Simulation summary

Formula; Space group; System; Method; Result
Y4IrAg3; P4/mmm, no. 123; (110)-oriented surface, d_slab = 7.4 Å; PBEsol; density of states within about 0.2 eV of the Fermi energy 0.817 states/eV per atom
WMo9Ge6; C2; neutral W-on-Ge antisite (next to 9 Mo and 1 W), 32-atom cell; r2SCAN; "average displacement of first-nearest-neighbor atoms away from the defect site 0.020 Å; largest displacement magnitude among host-lattice atoms 0.113 Å"